DFT results

Si28B6P4O75 model of BPSG with three B and two P for every 14 Si, reaction P-O + H2 → P-H + H-O of one molecule with one P-O bond, at one 1.56 Å bond picked for a low transition state, with the attacked P bonded to 4 O, and the leaving O to 1 P and 1 Si at an angle of 152° to the bond, in the product
functional: r2SCAN+rVV10
remark: the glass is a bond-switching model; other bonds change too
Bader charge of the attacked P: 3.51 e
Bader charge of the leaving O: -1.48 e
Bader charge of the molecule's attacking H: -0.46 e
Bader charge of the transferred H: 0.67 e

PSG with a cation fraction P/(P + Si) of 1/9 (model Si32P4O74), reaction P-O + H2O → P-OH + H-O of one molecule with one P-O bond, at one 1.54 Å bond picked as typical, with the attacked P bonded to 4 O, and the leaving O to 1 P and 1 Si at an angle of 157° to the bond, before the molecule comes
functional: r2SCAN+rVV10
remark: the glass is a bond-switching model
Bader charge of the attacked P: 3.77 e
Bader charge of the leaving O: -1.61 e